DFT results

Compound; Space group; Case; Functional; Remark; Result
cobalt monosilicide; P2₁3; isolated 0.66 nm thick (100) slab, 12 at. layers, each face Co/Si-term. and cut 0.87 Å above next Co/Si layer, ordered N(ads) on top face, 5.2 at./nm², T = 300 K, I ∥ higher-conductance in-plane <100>; PBEsol on rescaled r2SCAN geometries; "not checked against measurements; functionals differ widely on its moments"; "G_ball/W (ΔE_F = -0.2 eV) 1.06 G₀/nm; G_ball/W (ΔE_F = -0.1 eV) 2.41 G₀/nm; G_ball/W (ΔE_F = +0.1 eV) 2.49 G₀/nm; G_ball/W (ΔE_F = +0.2 eV) 2.53 G₀/nm"
4H-silicon carbide; P6₃mc; silicon-site barium, 4H phase, silicon k position, q = -2, 1×10²⁶ defects/m³, orientation-averaged, no scattering by free electrons or holes; HSE06 (partly with r2SCAN force constants) + T-matrix and Boltzmann transport; "the same calculation in r2SCAN missed its lab check on dopants that give free carriers; the defect's scattering is probably a little low; from a small supercell, whose images affect the defect strongly"; "κ_L reduction at 300 K 73 %; increase in thermal resistivity at 300 K 5.7 m K/kW"
single Ni atom on freestanding 1H-WS₂ monolayer with two adjacent S vacancies in the top S layer; -; as-landed position, atom supplied from below; r2SCAN+rVV10; -; "net Bader charge of Ni 0.40 e; μ_Ni (Hirshfeld) 0.00 Bohr magnetons; total magnetic moment 0 Bohr magnetons; shortest Ni-S distance 2.10 Å; shortest Ni-W distance 2.52 Å"
a-InGaZnO (In:Ga:Zn = 5:1:3); -; "O atom (of a hydroxyl; neighbours In at 2.21 Å (which has 6 O), In at 2.33 Å (6 O), In at 2.44 Å (5 O); H at 1.005 Å; 1.01 Å from the defect) at interstitial H (charge +1; as a hydroxyl; nearest metals In at 2.5 Å, In at 2.6 Å, In at 2.7 Å, In at 2.7 Å and In at 3.0 Å), spectral broadening 1 eV, measured ZnO peak used as the energy calibration standard"; LAK with a full core hole on r2SCAN geometries; "such values missed their lab check; a learned potential made the glass"; "oxygen K-edge XAS onset (0.25 Mb cross-section threshold) 532.80 eV; centroid energy of the O K-edge absorption spectrum between 528 and 548 eV 538.91 eV; oxygen K-edge absorption peak energy (1st of 2 peaks) 534.3 eV; O K-edge XAS peak position (peak 2 of 2) 539.1 eV"